{"formula": "hydroxylated m-HfO2(001) (7.6 μ-OH per nm²)", "case": "band of the Mo-O stretch of O bonded to Hf and Mo (one mode per cell) at the reacting site after the step O-H* + O-MoO2Cl* → (O)2MoO2* + HCl (earlier: MoO2Cl2 binds at O-H and loses Cl as HCl), 1.1 nm² cell", "xc": "DFT (PBEsol)", "remark": "such values missed their lab check in r2SCAN+rVV10; the product may have lower forms", "harmonic wavenumber [cm-1]": 812}
{"formula": "Q³ α-cristobalite SiO2(101) surface (4.9 SiOH nm⁻²)", "case": "band of the O-H stretch of hydrogen-bonded OH bonded to Si (one mode per cell) at the reacting site before the step Al-O-H* + Hf(NMe2)4 → Al-O-Hf(NMe2)3* + HNMe2 (earlier: AlMe3 monomer binds at O-H and loses Me as CH4, then H2O replaces the grafted group's Me with OH, releasing CH4 (twice)), 1.6 nm² cell", "xc": "r2SCAN+rVV10", "remark": "such values missed their lab check in r2SCAN+rVV10", "harmonic wavenumber [cm-1]": 3226, "harmonic wavenumber with D in place of H [cm-1]": 2358}
{"formula": "dimerized Si(100)-(2×1) slab with one Si–OH and one Si–H bond per dimer (all Si–OH on the same side of the row)", "case": "band of the bend of OH bonded to Si (mixed with the Si-O stretch of OH bonded to Si; motion of the slab's own bonds; the lower in wavenumber of 2 such; one mode per cell) at the reacting site before the step O-H* + O-MoO2Cl* → (O)2MoO2* + HCl (earlier: MoO2Cl2 binds at O-H and loses Cl as HCl), 1.2 nm² cell", "xc": "r2SCAN+rVV10", "harmonic wavenumber [cm-1]": 897}
{"formula": "clean (111) surface of rhodium", "case": "band of the N-H stretch of NH bonded to N and two Rh (one mode per cell) at the reacting site after the step N2H4 → NHNH2* + H* (N2H4 dissociates at a bond to H), 1.0 nm² cell", "xc": "rev-vdW-DF2", "remark": "such values missed their lab check in r2SCAN+rVV10; the product may have lower forms", "harmonic wavenumber [cm-1]": 3300}
{"formula": "amorphous InGaZnO4 with 6.9 OH per nm²", "case": "band of the bend of OH bonded to Ga and In (the 4th highest in wavenumber of 4 such; one mode per cell) at the reacting site before the step O-H* + O-AlCl2* → (O)2AlCl* + HCl (earlier: AlCl3 monomer binds at O-H and loses Cl as HCl), 1.2 nm² cell", "xc": "DFT (PBEsol)", "remark": "such values missed their lab check in r2SCAN+rVV10; one small patch, and a learned potential made the glass; other bonds also changed, which the equation doesn't show", "harmonic wavenumber [cm-1]": 570}
{"formula": "amorphous Si3N4 with 4.3 F and 4.3 NH per nm²", "case": "band of the N-H stretch of NH bonded to two Si (2 modes per cell), 1.2 nm² cell", "xc": "rev-vdW-DF2", "remark": "such values missed their lab check in r2SCAN+rVV10; one small patch, and a learned potential made the glass", "harmonic wavenumber (intensity-weighted mean) [cm-1]": 3468}
{"formula": "adsorbate-free monoclinic ZrO2(-111)", "case": "band of the Hf-Cl stretch of Cl bonded to Hf (one mode per cell) at the reacting site after the step HfCl3* → HfCl2* + Cl* (earlier: HfCl4 dissociates at its bond to Cl), 1.3 nm² cell", "xc": "DFT (PBEsol)", "remark": "such values missed their lab check in r2SCAN+rVV10; the product may have lower forms; less sure, as it couples to atoms that were held", "harmonic wavenumber [cm-1]": 384}
{"formula": "surface-hydroxylated α-Al2O3(0001) with bridge-bonded OH at an areal density of 15.3 nm⁻²", "case": "band of the bend of OH bonded to two Al and Ru (the lower in wavenumber of 2 such; one mode per cell) at the reacting site after the step Ru(chd)(CO)3 → Ru(chd)(CO)2* + CO (chd = 1,3-cyclohexadiene), 1.4 nm² cell", "xc": "DFT (PBEsol)", "remark": "such values missed their lab check in r2SCAN+rVV10; the product may have lower forms", "harmonic wavenumber [cm-1]": 825}
{"formula": "bare In2O3(111) in the bixbyite structure", "case": "band of the Mo-Cl stretch of Cl bonded to Mo (one mode per cell) at the reacting site after the step MoO2Cl2 → MoO2Cl* + Cl*, 1.8 nm² cell", "xc": "r2SCAN+rVV10", "remark": "such values missed their lab check in r2SCAN+rVV10; other bonds also changed, which the equation doesn't show; noisy force constants; the product may have lower forms", "harmonic wavenumber [cm-1]": 454}
{"formula": "clean (0001) surface of ruthenium", "case": "band of the Si-C stretch of CH3 bonded to Si (the lower in wavenumber of 2 such; one mode per cell) at the reacting site after the step SiMe3* → SiMe2* + Me* (earlier: SiMe3(NMe2) dissociates at its bond to NMe2), 1.0 nm² cell", "xc": "rev-vdW-DF2", "remark": "such values missed their lab check in r2SCAN+rVV10; the product may have lower forms", "harmonic wavenumber [cm-1]": 581}
{"formula": "4H-carborundum", "case": "carbon self-interstitial complexed with a carbon self-interstitial, 4H polytype, charge +1, Cs symmetry, local vibrational mode: the 2nd highest of 4, shared by the defect's C and C", "xc": "RPBE at r2SCAN's lattice", "harmonic wavenumber [cm-1]": 1309}
{"formula": "bare Mo(110)", "case": "band of the antisymmetric C-H stretch of CH3 bonded to Si (2 modes per cell) at the reacting site after the step SiMe3(NMe2) → SiMe3* + NMe2*, 1.1 nm² cell", "xc": "r2SCAN+rVV10", "remark": "such values missed their lab check in r2SCAN+rVV10; the product may have lower forms", "harmonic wavenumber (intensity-weighted mean) [cm-1]": 3080, "anharmonic wavenumber (Morse estimate) [cm-1]": 2952, "harmonic wavenumber with D in place of H [cm-1]": 2277}
{"formula": "clean (111) surface of iridium", "case": "gain peak (mostly the C-H stretch of CH bonded to two C and Pt) in the infrared difference spectrum (after less before, reacting groups only, field normal to the surface, 20 cm-1 line width) of the step Pt(MeCp)Me3 → Pt(MeCp)Me2* + Me*, 1.0 nm² cell", "xc": "r2SCAN+rVV10", "remark": "such values missed their lab check in r2SCAN+rVV10; other bonds also changed, which the equation doesn't show; the product may have lower forms", "harmonic wavenumber [cm-1]": 3183}
{"formula": "2H-tungsten(IV) selenide", "sg": "P6_3/mmc, #194", "case": "vacant tungsten site complexed with oxygen substituting for selenium, 2H polytype, at the measured lattice, charge -2, C1 but nearly Cs symmetry, local vibrational mode: the 2nd highest of 3, an asymmetric W-O-W stretch", "xc": "DFT (PBEsol)", "remark": "the ground state's spin is unsure", "harmonic wavenumber (72-site cell, one k-point) [cm-1]": 472}
{"formula": "tetragonal strontium titanium oxide", "sg": "I4/mcm, #140", "case": "hydrogen at an interstitial site complexed with magnesium substituting for titanium, charge -1, Cs symmetry, local vibrational mode: the 3rd highest of 3, a bend or wag of H across its bond to O", "xc": "RPBE at r2SCAN's lattice", "remark": "the perfect host has unstable modes in r2SCAN", "harmonic wavenumber [cm-1]": 963}
{"formula": "clean (110) surface of tungsten", "case": "band of the C-H stretch of CH bonded to two C and W (the 2nd highest in wavenumber of 3 such; one mode per cell) at the reacting site after the step aniline → NHPh* + H* (aniline dissociates at a bond to H), 1.1 nm² cell", "xc": "r2SCAN+rVV10", "remark": "such values missed their lab check in r2SCAN+rVV10; the product may have lower forms", "harmonic wavenumber [cm-1]": 3112, "anharmonic wavenumber (Morse estimate) [cm-1]": 2976, "harmonic wavenumber with D in place of H [cm-1]": 2296}